Computed values

[r2SCAN+rVV10] lanthanum monoxide (LaO) (I-43m): formation energy relative to the convex hull = 111 meV per atom, atomization energy per atom = 6.56 eV/atom, total density of states (TDOS) at EF = 0.39 per eV per atom, Sommerfeld constant without mass enhancement = 1.86 mJ/(mol K²)
[r2SCAN] LiAcVN3 (Cmcm): formation energy relative to the convex hull = 28 meV per atom
[r2SCAN+rVV10] Ba2Ni2In (C2/m): formation energy relative to the convex hull = 106 meV per atom, atomization energy per atom = 3.54 eV/atom, total density of states (TDOS) at EF = 0.70 per eV per atom, Sommerfeld constant without mass enhancement = 8.30 mJ/(mol K²), ρ_calc = 5.32 g/cm3
[r2SCAN] In6SnBi (P4/mmm): formation energy relative to the convex hull = 90 meV per atom
[r2SCAN] Ta2V3Al (R-3m): formation energy relative to the convex hull = 78 meV per atom
[r2SCAN] Ti5Mn4Ga (P4/mmm): formation energy relative to the convex hull = 9 meV per atom
[r2SCAN+rVV10] K6I2Br3 (C2/m): formation energy relative to the convex hull = 43 meV per atom, atomization energy per atom = 2.82 eV/atom, ρ_calc = 2.63 g/cm3, energy of formation including the spin-orbit interaction = -1.645 eV/atom
[r2SCAN+rVV10] PaOBr (P2/m): formation energy relative to the convex hull = 11 meV per atom, atomization energy per atom = 6.39 eV/atom, ρ_calc = 8.16 g/cm3, energy of formation including the spin-orbit interaction = -2.658 eV/atom